First-principles data

compound; space group; case; measured; theory; remark; result
monoclinic GaCoLuO4; Cm; at 3 GPa; -; HSE06; -; calculated energy gap 3.05 eV
orthorhombic Ca3SrS4; Cmmm; -; -; PBEsol; doubtful; conduction-band effective mass 0.40 m₀
monoclinic Sn2WS4Se2; C2/m; -; -; rVV10; -; density of states N(E) averaged over approximately EF ± 0.2 eV 0.484 states/eV per atom
tetragonal Co4Fe3Ge; P4/mmm; -; -; LAK; -; volume per atom 12.2 A^3/atom
FePt6Ag; P4/mmm; -; -; PBEsol; -; volume per atom 14.8 A^3/atom
FeRh4Zn2Sn; P4/mmm; -; -; LDA; -; "orbital magnetic moment of the most magnetic element 0.073 μB; Poisson's ratio from the Hill-averaged bulk and shear moduli 0.322; longitudinal sound velocity vl (polycrystalline) 5.597 km s⁻¹; vt (polycrystal) 2.870 km s⁻¹; θD from the mean sound velocity 402.0 K"
In2Se; Fmm2; at 1.5 GPa; -; LDA; -; calculated energy gap 0.00 eV
Rh7Ni2; P-31m; -; -; PBEsol; -; K0 277 GPa
tetragonal Ga3Zn4MnY2; P-4m2; -; -; HISS; -; calculated energy gap 0.00 eV
triclinic C20H14F4O4; P-1; at 0.5 GPa; -; r2SCAN+D3(BJ); doubtful: two programs disagree under rVV10; unit cell dimension b 10.05 Å
tetragonal Cu2USi2; P4/nmm; -; -; PET-OMat-S (machine-learned potential); -; "c44 62.85 GPa; Poisson's ratio from the Hill-averaged bulk and shear moduli 0.305; longitudinal sound velocity vl (polycrystalline) 4.652 km s⁻¹; vt (polycrystal) 2.465 km s⁻¹; θD from the mean sound velocity 327.1 K"
In2Al4N3As3; P3m1; -; -; PET-OMat-S (machine-learned potential); without LO-TO splitting; highest phonon wavenumber at q = 0 (without LO–TO splitting) 694 cm^-1
rhombohedral Ni3Se4; R-3m; -; -; TM; doubtful: it includes the strain energy of another functional's geometry; ΔEf -0.24 eV per atom
Sr2CoH5; I4mm; on the lattice of Sr2IrH5; -; PBEsol; -; calculated energy gap 0.33 eV
rhombohedral TiAg2Br6; R-3; -; -; r2SCAN; doubtful: it includes the strain energy of another functional's geometry; ΔEf -1.05 eV per atom
rock salt AlN; -; -0.75% uniaxial strain along [001]; -; PBEsol; -; "harmonic mean of the directional hole effective masses 0.627 m₀; strain energy per atom 0.564 meV atom⁻¹; axial stress under uniaxial loading (tensile positive) -2.951 GPa"
triclinic K2Sb2SSe3; P1; -; -; HSE06; -; "unit-cell parameter a 6.559 Å; unit cell dimension b 6.696 Å; lattice parameter c 7.138 Å; crystal density 3.670 g/cc; nearest-neighbor distance averaged over all atoms 2.714 Å; minimum first-shell distance around Sb 2.416 Å"
tetragonal GaNiPtPd; P4/nmm; -; -; PBEsol; -; volume per atom 13.4 A^3/atom
triclinic C6H5NO2; P-1; at 1 GPa; -; rVV10; doubtful: two programs disagree under rVV10; calculated energy gap 3.05 eV
cubic Cu7Co; Fm-3m; -; -; HSE06; not the ground state; calculated energy gap 0.00 eV
triclinic Cu4W3NbTi4; P-1; -; -; PBEsol; -; ΔEf -0.12 eV per atom
CaBi2O4; Fd-3m; -; -; r2SCAN; -; volume per atom 17.6 A^3/atom
rhombohedral Bi2Te3; R-3c; -; Bi2Te3 (R-3m): band gap = 0.14 eV (300 K, optical absorption); B1WC; -; calculated energy gap 1.00 eV
orthorhombic SnAg2Rb2Se4; C222; -; -; PBEsol; -; calculated smallest direct gap 0.536 eV
monoclinic AuPd3Ta4; Pm; +0.5% biaxial strain in the (100) plane; -; PBEsol; -; volume per atom 16.6 A^3/atom
orthorhombic Pd5Rh; Cmmm; -; -; r2SCAN+SOC; -; calculated energy gap 0.00 eV
Ge6Pb2O; P-3m1; -; -; PBEsol; -; ΔEf 0.09 eV per atom
orthorhombic Zn4SeSTe2; Ama2; -; -; r2SCAN; -; energy relative to the I-4 ordering 7.945 meV atom⁻¹
monoclinic Cr3Sn2Te8; C2/m; -; -; PBEsol; -; total magnetic moment per atom 0.60 μ_B/atom
tetragonal In2AgMnTe4; I-42m; -; -; LDA; -; total magnetic moment per atom 0.51 μ_B/atom
triclinic C16H22O8; P-1; -; -; r2SCAN+D3(BJ); -; "Hill shear modulus 5.86 GPa; E_VRH 15.00 GPa; Poisson's ratio from the Hill-averaged bulk and shear moduli 0.280"
tetragonal TlHBr2; I4/mcm; +3% shear strain between [110] and [001]; -; LDA; -; harmonic mean of the directional hole effective masses 0.632 m₀